Calculated properties

We ran DFT (r2SCAN) on TaN2 (Pcca) and found that its largest local moment is 0.24 μ_B, its saturation magnetic polarisation Js is 0.00 T and its modulus of the electron spin polarization P(EF) is 0.00 %.

When ZrTa2Ge3 (P-6m2) is calculated with DFT (r2SCAN) (remark: the magnetic order is undecided), the largest local moment is 0.39 μ_B, the saturation magnetic polarisation Js is 0.12 T, the modulus of the electron spin polarization P(EF) is 31 % and the energy gain of the FM state over the most stable alternative spin configuration is 0.0 meV per magnetic atom.